{"compound": "a-SiO2 surface with OH coverage of 4.1 nm⁻²", "system": "etch step (*O)2Si(OH)2 + H2O(g) + H2O(g) → (*O)Si(OH)3 + *OH + H2O(g) (H2O breaking the Si-O back bond, with a second H2O as the proton's relay; once the site has reacted with 1 H2O), scission of the 1.63 Å bond at the Si with starting Si-O bonds of 1.61, 1.63, 1.63 and 1.63 Å, in-plane cell area 1.45 nm²", "method": "HSE06-D3(BJ)//r²SCAN+rVV10 with a ωB97M-V cluster correction", "remark": "r2SCAN+rVV10 missed its lab check on barriers; a barrierless path may exist; one patch of a glass that a learned potential made; one site of one small amorphous model; the surface is metastable, as it has a lower form", "E_a (from the adsorbed state) [eV]": 1.44, "transition-state energy minus the sum of the isolated reactant energies [eV]": 0.12, "reverse activation energy relative to the adsorbed products [eV]": 0.84}
{"compound": "β-Si3N4(0001) with 6.0 NH2 and 6.0 NH per nm²", "system": "etch step (*N)2(*NH)SnF + HF(g) → (*N)2SnF2···*NH2 (HF adding across the Sn-N back bond (to *NH); Sn in place of the reacting Si atom), 1.50 nm² cell", "method": "rev-vdW-DF2//r²SCAN+rVV10", "remark": "r2SCAN+rVV10 missed its lab check on barriers; the saddle may be that of another motion", "E_a (from the adsorbed state) [eV]": 0.71, "transition-state energy minus the sum of the isolated reactant energies [eV]": -0.03, "reverse activation energy [eV]": 1.08}
{"compound": "bare (100) face of TiN", "system": "reaction [C4H9O3P]H* + MoOCl4 → [C4H9O3P]MoOCl3* + HCl at a full inhibitor layer of butylphosphonic acid (bound by BuPO3H2 → PC4H10O3* + ½ H2; 5.6 per nm²), less one molecule per cell,, 1.78 nm² surface unit cell", "method": "rev-vdW-DF2//r²SCAN+rVV10", "remark": "not checked against measurements; the adsorbed precursor is ionized, so this holds only at about one per cell", "activation barrier relative to the adsorbed state [eV]": 1.76}
{"compound": "Si(100)-(2×1) surface with every surface dimer terminated by one Cl per atom", "system": "etch step (*Si)2(*SiCl)Si• + CH3Cl(g) → (*Si)2(*SiCl)SiCl + CH3(g) (the dangling bond taking Cl from CH3Cl), surface unit cell of 1.18 nm²", "method": "HSE06-D3(BJ)//r²SCAN+rVV10 with a CCSD(T) cluster correction", "remark": "this method missed its lab check on barriers; semilocal DFT tends to lower or remove radicals' barriers", "E_a from the adsorbed state [eV]": 0.51, "relative energy of the transition state, with the separated reactants as zero [eV]": 0.24, "reverse activation energy from the adsorbed products [eV]": 0.84, "overall barrier including desorption (largest rise from any state to a later one) [eV]": 0.51}
{"compound": "otherwise bare GaN(10-10) with its in-plane lattice constants changed by +3.0%", "system": "reaction CH3* + H* → CH4(g) (recombinative desorption) at two bonded surface atoms (Ga-CH3 and N-H), surface cell area 1.40 nm²", "method": "r²SCAN+rVV10", "remark": "this method missed its lab check on barriers", "forward reaction barrier, E_a,fwd [eV]": 2.33, "reverse activation energy from the adsorbed products [eV]": 0.99}
{"compound": "hydrogen-covered silicon (001) 2×1 surface", "system": "reaction Si2H6(g) + H* → Si2H5* + H2(g) (exchange with a surface group; the molecule's Si atom gives one of its own H atoms to the leaving group, and takes the surface's) at a surface Ge atom next to Si, surface cell area 2.36 nm²", "method": "rev-vdW-DF2//r²SCAN+rVV10", "remark": "not checked against measurements", "E_a from the adsorbed state [eV]": 2.09, "ΔE‡ measured from the infinitely separated reactants [eV]": 1.74, "reverse activation energy from the adsorbed products [eV]": 2.27, "overall energy barrier including desorption (largest rise from any state to a later one) [eV]": 2.09}
{"compound": "amorphous Al2O3 with 7.2 OH per nm², carrying the product of MoF6 → MoF5* + F* (with one of the surface's O pulled off it and onto the Mo in the product's settled form, so that the unit has no bond to the surface)", "system": "reaction MoOF5* + H2 → MoHOF4* + HF, 1.11 nm² surface unit cell", "method": "HSE06-D3(BJ)//r²SCAN+rVV10", "remark": "not checked against measurements; one patch of a glass that a learned potential made; the precursor's own reaction is doubtful; the slab has a lower form", "activation barrier relative to the adsorbed state [eV]": 1.71, "transition-state level, with the zero of energy at the separated reactants [eV]": 1.59, "adsorbed-product state energy with respect to the isolated reactants [eV]": 0.49, "ΔE_rxn (separated reactants → separated products) [eV]": 0.97, "product desorption energy [eV]": 0.48}
{"compound": "Mo(110) with a terrace Cl density of 3.6 per nm²", "system": "etch step *MoCl3 + *Cl → MoCl4(g) (the Mo is an adatom, and takes Cl from the terrace), surface unit cell of 1.12 nm²", "method": "rev-vdW-DF2//r²SCAN+rVV10", "remark": "not checked against measurements", "ΔE‡ [eV]": 0.53}